DFT results

When a sheet of SnSb2Te4 (two layers, parallel, Te over a deeper Te) is calculated with DFT-LDA, the electron affinity χ is 4.61 eV.
We ran DFT (PBE) on a 2D sheet of MoSe2 and found that its electron affinity χ is 3.75 eV.